Computed values

compound; space group; case; theory; remark; result
InSb; F-43m; intrinsic stacking fault on (111), under 3% compressive strain along the plane's normal, counting the work against that constant stress, repeated every 51 Å; HSE06 on r2SCAN geometries; "not checked against measurements; the cell has little or no gap"; calculated reference band gap, defect-free bulk 0.322 eV
graphite cut parallel to the (0001) plane; -; one impact of a neutral 36 eV Ar atom, θ = 0° from the surface normal, impact parameters b_1 = 0.70 Å and b_2 = 0.72 Å (both top-layer C), T_slab = 0 K, depth = 0 at the topmost host atom, negative above; r2SCAN molecular dynamics; one trajectory, not a mean; increase in potential energy at t = 225.5 fs 14.87 eV
the aqueous cleavage of the Ge-H bond of GeH(GeH3)2-H (a cluster model of germanium) by F⁻; -; 4 further explicit waters, etchant at 1 mol/L, direct path with no adduct; ωB97M-V/SMD//B3LYP-D4; this method missed its lab check; "electronic energy of the entrance-channel complex relative to the separated-reactant asymptote -26.8 kJ mol⁻¹; electronic energy of the transition state relative to the separated reactants (Ge-F forms, Ge-H breaks and H transfer) 121.7 kJ/mol; electronic energy of the product complex relative to the isolated reactants 13.4 kJ mol⁻¹"
CH₃C(CH)CH* dissociation into CH₃CCH* and CH* on the Al/Ni-terminated NiAl(110) surface; -; -; optB88-vdW//rev-vdW-DF2; not checked against measurements; Δ_rE for separately adsorbed species 0.16 eV
amorphous HfO₂ slab bearing 6.7 OH per square nanometer of surface; -; "band of the bend of OH bonded to Hf (mixed with the bend of OH bonded to two Hf; the higher in wavenumber of 2 such; one mode per cell), cell covering 1.2 square nanometres"; DFT (PBEsol); "not checked against measurements; one small patch, and a learned potential made the glass"; IR band intensity per simulation cell (electric field along the surface normal) 9.7 km/mol
2H-WSe₂; P6₃/mmc, #194; Al in an interstitial position; HSE06 hybrid DFT; "a lower state may be missing; a further charge may be stable; a charge may not be stable; this method missed its lab check"; most positive stable charge state 3 e
gallium zinc oxide (amorphous, 5 Ga per 1 Zn); -; "O atom (of a hydroxyl; neighbours Ga at 1.84 Å (which has 4 O), Ga at 1.89 Å (5 O); H at 1.044 Å; 1.04 Å from the defect) at interstitial H (charge +1; as a hydroxyl; nearest metals Ga at 2.3 Å, Ga at 2.4 Å, Zn at 2.4 Å, Ga at 2.7 Å and Ga at 2.8 Å)"; r2SCAN ΔSCF; "a learned potential made the glass; without the cell's charged background, about 0.2 eV higher per unit of positive charge"; XPS chemical shift ΔE_b of the O 1s level relative to its mean in the defect-free film 0.95 eV
reactant complex of the gas-phase abstraction Ir(EtCp)(cod) + H → Ir(cyclo[C(CH2CH2)CHCHCHCH])(cod) + H2; -; "doublet; cod: 1,5-cyclooctadiene"; r2SCAN-D4//ωB97X-D3(BJ); not checked against measurements; relative enthalpy at 298 K (vs. separated reactants) -1.3 kJ mol⁻¹
titanium-doped wurtzite Al₀.₆₇Sc₀.₃₃N (12.5% of the cation sites) with 4.17% compensating cation vacancies; -; zero stress, one Al₂₄Sc₁₆Ti₆N₄₈ special quasirandom structure (SQS); r2SCAN+rVV10; -; "effective number of nearest neighbors of N 3.7; average bond length l_av of N 1.956 Å"
clean W(100) surface; -; one impact of a neutral 8 eV He atom, θ = 0° from the surface normal, impact parameters b_1 = 1.45 Å and b_2 = 1.70 Å (both top-layer W), T_slab = 0 K, depth = 0 at the topmost host atom, negative above; r2SCAN molecular dynamics; one trajectory, not a mean; "kinetic energy of the substrate at t = 0.7 fs 0.00 eV; kinetic energy of the substrate at t = 4 fs 0.00 eV; kinetic energy of the substrate at t = 7.4 fs 0.00 eV; kinetic energy of the substrate at t = 10.9 fs 0.00 eV; kinetic energy of the substrate at t = 14.9 fs 0.02 eV; kinetic energy of the substrate at t = 20.4 fs 0.13 eV"
low-cristobalite SiO₂(101) with 4.9 single silanol groups per square nanometre; -; "reaction O-WF5* + H2O → O-WF4(OH)* + HF (co-reactant's ligand exchange; following O-H* + WF6 → O-WF5* + HF; the grafted W is bonded to one O of the surface), cell cross-section 1.63 nm² parallel to the surface"; r2SCAN+rVV10; -; "d(W–O) at the TS (bond formed) 1.96 Å; d(H–O) at the TS (bond formed) 1.01 Å; d(H–F) at the TS (bond formed) 1.09 Å; TS bond length of the shorter of the two O–H bonds that are cleaved 1.26 Å; R(O-H) in the transition-state geometry, longer of the two bonds broken 1.59 Å; TS bond length of the W–F bond that is cleaved 2.21 Å"
gas-phase dissociation EtNH2⁺ → NHEt⁺ (rearranged) + H; -; parent molecule: ethylamine; ωB97M-V//ωB97X-D3(BJ); not checked against measurements; ΔE_diss(0 K) 0.75 eV
Si(001)-(2×1):H surface (termination intact outside the sites involved); -; band of the umbrella of SiH3 bonded to Ge (one mode per cell) at the reacting site after the step SiH3Cl(g) → SiH3* + Cl* (at the two atoms of one dimer (bare Ge and bare Ge)), cell covering 2.4 square nanometres; DFT (PBEsol); "not checked against measurements; the product may have lower forms; rough, from few k-points"; I_IR per cell (in-plane, x + y) 140 km/mol
bare CoSi2(111), ending in a Si-Co-Si trilayer; -; "surface Co atom (bonded to 7 Si, and to Ti of the adsorbate; 0.4 Å below the adsorbate-free surface's top heavy atom) beside intact adsorbed TiCl4, coverage 0.91 per nm²"; r2SCAN ΔSCF on r2SCAN+rVV10 geometries; "its lab check passed, but had no case like this; its calibration, in a metal, may not carry over; at best metastable, as a reacted form is lower"; Co 2p3/2 core-level binding energy relative to E_F (calibrated against one experimental peak) 778.78 eV
gas-phase dissociative ionization e⁻ + InF3(SMe2) → InF3⁺ + Me2S + 2 e⁻; -; -; r2SCAN-D4//ωB97X-D3(BJ); not checked against measurements; thermochemical threshold at 0 K 13.92 eV
non-crystalline Si₃N₄ functionalized with NH₂ at 4.3 groups/nm² and NH at 4.3 groups/nm²; -; "Br atom (bonded to Hf; one of 4 alike) of intact adsorbed HfBr4, coverage 0.86 × 10¹⁴ cm⁻²"; r2SCAN ΔSCF on r2SCAN+rVV10 geometries; "not checked against measurements; one small patch, and a learned potential made the glass; the surface is metastable, as it has a lower form; at best metastable, as a reacted form is lower"; "Br 3d5/2 binding energy minus that of Br bonded to Hf in gaseous HfBr₄ -3.55 eV; initial-state component of the Br 3d5/2 binding energy shift with respect to Br bound to Hf in gaseous HfBr₄ -2.39 eV; screening term in ΔE_B(Br 3d5/2) relative to Hf-bound Br in HfBr₄(g) -1.16 eV"
Si₄O₅N₂ in non-crystalline form; -; reaction Si-O + NH3 → Si-NH2 + H-O of one molecule with one Si-O bond, bond with min. E_TS among those tested; r2SCAN+rVV10; "barely checked against measurements; a learned potential made the glass; probably about 0.2 eV too low, to judge by coupled cluster on molecules"; activation energy E_a from the lowest-energy pre-reaction state at the bond 0.59 eV
amorphous Al2O3 with 7.2 OH per nm²; -; "reaction [C2H3O2]* + Mo(MeCp)(CO)2(NO) → [C2H3O2]Mo(MeCp)(CO)(NO)* + CO (Mo(MeCp)(CO)2(NO) = dicarbonyl(methylcyclopentadienyl)(nitrosyl)molybdenum) at a full inhibitor layer of acetic acid (bound by AcOH + OH* → C2H3O2* + H2O; 5.4 per nm²), 1.11 nm² cell, gas at 10 Pa"; transition-state theory on optB88-vdW//r2SCAN+rVV10; "not checked against measurements; from a constrained structure, not a true saddle; one patch of a glass that a learned potential made; the reference layer relaxed to a lower form; the slab has a lower form; with estimated vibrations"; "lg(r_net / s⁻¹) per site, competing pathways excluded, T = 150 °C -11.7; lg(r_net / s⁻¹) per site, competing pathways excluded, T = 250 °C -9.9; lg(r_net / s⁻¹) per site, competing pathways excluded, T = 350 °C -8.7"
aqueous silicon nitride etch step in which water breaks the Si-N bond of the model cluster SiF₃-N(SiH₃)₂ with the help of ethylene diamine; -; extra explicit waters: 3, etchant: 1 M, mechanism: associative; ωB97M-V/C-PCM//B3LYP-D4; "this method missed its lab check; ωB97M-V's Si-N barriers are far below those from measured etch rates"; "Gibbs free energy barrier at 25 °C (largest rise from the reactants or any preceding minimum) 48.1 kJ mol⁻¹; decadic logarithm of the Eyring–Polanyi rate per bond in s⁻¹ at 25 °C with etchant at 1 mol dm⁻³ 4.4"
GaN (wurtzite), Sc content 8.33% of cation sites; -; Ga₄₄Sc₄N₄₈ SQS (one configuration), (0001) film strained biaxially by +3%, homogeneous +P to -P or reverse switching through the layered hexagonal structure; r2SCAN+rVV10; -; "transition-state cell volume normalized per cation site 22.37 Å3; c/a ratio at the saddle point 1.435; calculated band-gap energy (at the transition state) 2.05 eV"
reaction Al(C2H5)3Cl* + Ti(N(CH3)2)2Cl* → Ti(N(CH3)2)2(C2H5)Cl* + Al(C2H5)2Cl* on Al-terminated γ-TiAl(110); -; -; harmonic transition-state theory on RPBE//rev-vdW-DF2; DFT didn't follow the whole path; "lg(k_f/s⁻¹) at 200 °C, site-normalised, unit coverages -3.9; lg(k_f/s⁻¹) at 300 °C, site-normalised, unit coverages -1.0; lg(k_f/s⁻¹) at 400 °C, site-normalised, unit coverages 1.0; log10 of the reverse rate constant in s⁻¹ at 300 °C, per site at unit coverages 4.6"
wurtzite GaN; P6₃mc, #186; Cu-for-Ga substitution, dopant-favourable growth limit, (Δμ_Cu, Δμ_Ga) = (-0.05, -0.27) eV with respect to the elements; r2SCAN with HSE06 band edges; not checked against measurements; "defect formation energy at the valence band maximum (q = +1) 3.36 eV; defect formation energy at the valence band maximum (q = 0) 4.06 eV; defect formation energy at the valence band maximum (q = -1) 5.56 eV; defect formation energy at the valence band maximum (q = -2) 8.36 eV; defect formation energy with E_F halfway between the VBM and CBM 3.96 eV"
magnesium- and hafnium-codoped wurtzite AlN, with 8.33% and 8.33% of cation sites occupied, respectively; -; (0001)-oriented film at -1% biaxial strain, single Al₄₀Mg₄Hf₄N₄₈ special quasirandom structure; DFT-LDA; not checked against measurements; c-axis longitudinal speed of sound under open-circuit conditions 9.18 km/s
OsF → Os + F (gas phase); -; -; PBE0-D3(BJ)//ωB97X-D3(BJ); "not checked against measurements; includes a large, rough spin-orbit shift"; bond dissociation energy at 0 K 4.44 eV
Ag; Fm-3m; free-standing 1.16 nm thick (110) film, 8 atomic layers, 300 K, current along [1-10]; RPBE on rescaled r2SCAN geometries; not checked against measurements; "ballistic conductance per unit width 13.7 G₀/nm; ballistic conductance per unit area 0.891 ×10¹⁵ S/m²; ballistic conductance per unit area relative to bulk 1.03; σ/σ_bulk (same constant τ) 0.988"
CH₃C* → CH₂C* + H* on Mo(110); -; -; harmonic transition-state theory on r2SCAN+rVV10//rev-vdW-DF2; the same calculation in rev-vdW-DF2 missed its lab check on barriers; "decadic logarithm of the forward rate coefficient in s⁻¹ at 200 °C 7.9; decadic logarithm of the forward rate coefficient in s⁻¹ at 300 °C 8.7; decadic logarithm of the forward rate coefficient in s⁻¹ at 400 °C 9.3; log10 of the reverse rate constant in s⁻¹ at 300 °C, per site at unit coverages 6.5"
zinc-blende InP; F-43m; Fe on In's site, neutral, 5 unpaired electrons, 1e20 defects/cm³, 300 K, relaxation-time approximation; HSE06 (partly with r2SCAN force constants) + T-matrix and Boltzmann transport; "the same calculation in r2SCAN missed its lab check; leaves out scattering by the defect's spin or reorientation"; "vibrational frequency below which modes carry 50% of the phonon heat flux 1.4 THz; phonon mean free path (MFP) at which cumulative κ reaches 50% of the total 610 nm"
AlF₃ + HCl → AlClF₂ + HF (gas-phase protonolysis); -; -; r2SCAN-D4//ωB97X-D3(BJ); -; Δ_rH(298 K) 24.7 kJ mol⁻¹
clean (100) facet of MgO; -; etch step CHF3(g) → CHF2 (on 1 Mg and 1 O) + F (on 1 Mg) (CHF3 breaking its C-F bond), computational cell spanning 1.41 nm² in the surface plane; r2SCAN+rVV10; -; change in outward dipole moment per cell from the initial surface to the adsorbed products -0.78 e Å
dissociative ionization of gaseous RuF₄ into RuF₃ + F⁺ + 2 e⁻ by electron impact; -; -; B2GP-PLYP-D3(BJ)//ωB97X-D3(BJ); not checked against measurements; thermochemical threshold at 0 K 20.81 eV
gaseous IrH2F; -; name: fluorodihydridoiridium; binary-encounter-Bethe (BEB) theory on Hartree-Fock orbitals with an ωB97M-V threshold; "not checked against measurements; Hartree-Fock's electronic state may differ from DFT's"; "total electron-impact ionization cross section Q_ion(70 eV) 7.50 Å²; total electron-impact ionization cross section Q_ion(100 eV) 7.52 Å²; total electron-impact ionization cross section Q_ion(200 eV) 6.31 Å²; total electron-impact ionization cross section Q_ion(500 eV) 3.90 Å²; total electron-impact ionization cross section Q_ion(1000 eV) 2.42 Å²"
step in which adsorbed Al(CH₃)₂Cl and adsorbed TaBr₅ react to give adsorbed Al(CH₃)₂BrCl and adsorbed TaBr₄ on Al-terminated Al₃Ta(110); -; -; r2SCAN+rVV10//rev-vdW-DF2; this method puts whole depositions too far uphill; Δ_rE for separately adsorbed species -0.62 eV